According to RPBE//r2SCAN+rVV10, the reaction 1/2 Br2(g) → Br(surface) on initially bare Pd(111), after adsorbing 3.8 Br per nm² (0.79 nm² cell) (remark: r2SCAN+rVV10 missed its lab check; its electronic state is in doubt; r2SCAN+rVV10's magnetism here may be an artefact) has a cumulative average reaction energy up to this coverage, starting from zero of -1.27 eV and a ΔE$_{r}$ averaged over the coverage interval starting at 1.3 nm⁻² and ending at this coverage of -1.25 eV. At the r2SCAN+rVV10 level, the reaction HBr(g) → Br(surface) + 1/2 H2(g) on initially bare Ag(111), after adsorbing 4.6 Br per nm² (0.86 nm² cell) (remark: this method missed its lab check) shows a cumulative average reaction energy up to this coverage, starting from zero of -1.45 eV. At the r2SCAN+rVV10 level, the reaction 1/2 Cl2(g) → Cl(surface) on initially unpassivated GaN(10$\bar{1}$0) with chlorine adsorbed to an areal density of 12.2 atoms/nm² (0.99 nm² cell) (remark: not checked against measurements; a rebuilt layer, which a real surface needn't reach) shows a cumulative average reaction energy up to this coverage, starting from zero of -1.49 eV and a ΔE$_{r}$ averaged over the coverage interval starting at 8.1 nm⁻² and ending at this coverage of -1.11 eV. According to rev-vdW-DF2//r2SCAN+rVV10, the reaction 1/2 N2(g) → N(surface) on N-covered W(110) at a coverage of 4.7 N atoms/nm², starting from the clean surface (0.85 nm² cell) (remark: r2SCAN+rVV10 missed its lab check) has a cumulative average reaction energy up to this coverage, starting from zero of -1.98 eV and a ΔE$_{r}$ averaged over the coverage interval starting at 3.5 nm⁻² and ending at this coverage of -1.73 eV. At the r2SCAN+rVV10 level, the reaction N(g) → N(surface) on N-covered Ir(100) at a coverage of 13.6 N atoms/nm², starting from the clean surface (1.18 nm² cell) (remark: this method missed its lab check; a rebuilt layer, which a real surface needn't reach) shows a cumulative average reaction energy up to this coverage, starting from zero of -4.51 eV. At the rev-vdW-DF2//r2SCAN+rVV10 level, the reaction HCl(g) → HCl(surface, split or whole) on Si(111)-(2×2) with adatoms and rest atoms, originally bare, with an adsorbed HCl density of 2.0 nm⁻² (1.53 nm² cell) (remark: r2SCAN+rVV10 missed its lab check on metals; a rebuilt layer, which a real surface needn't reach) shows a cumulative average reaction energy up to this coverage, starting from zero of -2.65 eV and a ΔE$_{r}$ averaged over the coverage interval starting at 0.7 nm⁻² and ending at this coverage of -2.61 eV.